Simulation summary

Ir (Fm-3m), I trapped at a vacancy, vacancies in equilibrium, under 1 bar of I2, if no compound forms by r2SCAN (remark: not checked against measurements) => log₁₀ solubility of I (I/host atomic ratio) at 100 °C -70.2, log₁₀ solubility of I (I/host atomic ratio) at 400 °C -40.8, log₁₀ solubility of I (I/host atomic ratio) at 800 °C -27.2
low-density non-crystalline InGaZnO4 (mass density 5.53 g/cm³), O atom (bonded to 1 In, 1 Ga and 1 Zn; 2.74 Å from the defect) at an O vacancy holding one H (charge -1; as H on metal; the missing O was bonded to 2 In and 1 Ga; nearest metals Ga at 2.0 Å, In at 2.6 Å, In at 2.9 Å, Ga at 2.9 Å and Zn at 3.3 Å) by HSE06 on r2SCAN geometries (remark: such values missed their lab check; a learned potential made the glass; metals trap two of the electrons, and in HSE06 such forms are almost never as stable as charge +1) => NQCC C_Q for ¹⁷O -3.55 MHz
elemental silicon, zinc substitutional, total spin moment of 1 μB in the -1 charge state and 0 μB in the -2 charge state by HISS (remark: this level is far from its measurements; this method missed its lab check) => ε(1−/2−) − E_v 0.83 eV, E_c − ε(1−/2−) 0.59 eV; vs lab value: Si (Fd-3m): defect level above the valence band 0.55 eV (for Zn, double acceptor, second ionization), defect level below the conduction band 0.53 eV (for Zn, double acceptor, substitutional)
α-cristobalite SiO2(101) with 4.9 Q3 silanols (single Si-OH) per nm², reaction O-HfI3* + H2S → O-HfI2(SH)* + HI (co-reactant's ligand exchange; following O-H* + HfI4 → O-HfI3* + HI; the grafted Hf is bonded to one O and one OH of the surface), A = 1.63 nm² per surface cell by ωB97M-V//r2SCAN+rVV10 (remark: not checked against measurements) => reactant adsorption energy (negative if bound) -0.46 eV, reaction energy after desorption of the gaseous product, relative to the separated reactants 0.55 eV, best-site reaction energy including product desorption, from separated reactants to separated products (best of the sites found) 0.49 eV, reaction energy ΔE, separated reactants → adsorbed products (before desorption) 0.20 eV, desorption energy of the gaseous product 0.36 eV
an isolated pair of neutral Ga and Zr atoms, lowest electronic state found, head-on collision, by centre-of-mass energy by scalar-relativistic Hartree-Fock (remark: not checked against measurements) => distance of closest approach r_0 at E = 1 eV 2.129 angstrom, distance of closest approach r_0 at E = 3 eV 1.966 angstrom, distance of closest approach r_0 at E = 10 eV 1.691 angstrom, distance of closest approach r_0 at E = 30 eV 1.397 angstrom, distance of closest approach r_0 at E = 100 eV 1.089 angstrom, distance of closest approach r_0 at E = 300 eV 0.832 angstrom
defect complex V_O + 2 Cl near the heterointerface of an amorphous HfO2 film on amorphous In2O3, 0.6 Å into the a-In2O3 from interface 1 by r2SCAN (remark: one site in one model; a lower structure may be missing; includes a wider rearrangement of the stack; not checked against measurements) => E_reaction (passivation, Cl2 reservoir) at E_F = E_midgap of amorphous In2O3, negative for exothermic 0.18 eV, passivation reaction energy (negative if exothermic) from 2 HCl, releasing H2, Fermi level at mid-gap of amorphous In2O3 2.12 eV
AlN(0001) with θ(NH2) = 0.75 and θ(NH3) = 0.25 per top-layer Al atom, reaction N-H* + Hf(NMe2)4 → N-Hf(NMe2)3* + HNMe2 (Hf(NMe2)4 = tetrakis(dimethylamido)hafnium), 1.00 nm² surface unit cell, gas-phase pressure of 10 Pa by transition-state theory on ωB97M-V//r2SCAN+rVV10 (remark: r2SCAN+rVV10 missed its lab check on sticking probabilities; crowded by its periodic images; the polar slab has an unscreened field) => Arrhenius activation energy of the reaction from the adsorbed state at 250 °C 0.63 eV, lg(k/s⁻¹) for the reaction starting from the adsorbed state, 250 °C 5.0, lg of the reactive collision probability at the surface at 250 °C -7.3
rutile TiO2/GeO2 (100) superlattice, cation planes per layer: 3/1, stress-free, SG P2/m, axes: ideal rutile, single domain, const. strain, T = 0 K by LDA (remark: the same calculation in r2SCAN+rVV10 missed its lab check; undoped rutile TiO2 comes out much too soft) => dielectric constant perpendicular to the layers from a finite difference between ±1 MV/cm 46.8, ΔP_⊥ at an out-of-plane field of 1 MV/cm 4.05 μC/cm2, energy stored per unit volume at 1 MV/cm along the layer normal 2.02 J/cm³
aminated monoclinic HfO2(001), with 3.8 bridging NH2 and 3.8 bridging OH per nm², etch step HCl(g) → Cl (on 1 Hf) + H (on 1 O) (HCl splitting its H-Cl bond, starting over Hf and O), surface area of 1.06 nm² per cell by r2SCAN+rVV10 (remark: the surface is metastable, as it has a lower form) => ΔZPE of reaction (separated reactants → product) 0.15 eV
the reaction CH3C(C)C(CH2)O* + O* → CH3C(C)C(CH)O* + OH* on Ru(0001) by harmonic transition-state theory on r2SCAN+rVV10//rev-vdW-DF2 (remark: the same calculation in rev-vdW-DF2 missed its lab check on barriers) => log10 of the forward rate coefficient in s⁻¹ per surface site at 200 °C, for unit coverages of the reactants -7.1, log10 of the forward rate coefficient in s⁻¹ per surface site at 300 °C, for unit coverages of the reactants -3.5, log10 of the forward rate coefficient in s⁻¹ per surface site at 400 °C, for unit coverages of the reactants -1.0, 300 °C reverse rate constant per site at unit coverages, log10(k/s⁻¹) 2.4
the gas-phase reaction Co(MeCp)2 + H2O → Co(MeCp)(OH) + MeCpH by transition-state theory on ωB97M(2)//PBE0-D3(BJ) (remark: not checked against measurements; the saddle lies below the separated products; far from the other functionals; a ground state's spin is unsure; the products need a change of spin; the barrier from the reactants' complex may be much higher) => log10 of the reaction frequency per molecule (s⁻¹) in 100 Pa of co-reactant at 200 °C -15.7, log10 of the reaction frequency per molecule (s⁻¹) in 100 Pa of co-reactant at 300 °C -12.6, log10 of the reaction frequency per molecule (s⁻¹) in 100 Pa of co-reactant at 400 °C -10.3
α-aluminium oxide, silicon substituting for oxygen, charge state +4, Si relaxed off-center, resembling an interstitial–vacancy pair by HSE06 => on-site IFC of Si (softest axis) 7.0 eV/Å², on-site IFC of Si (intermediate axis) 32.6 eV/Å², on-site spring constant k_max of silicon in the direction of greatest stiffness 38.7 eV/Å²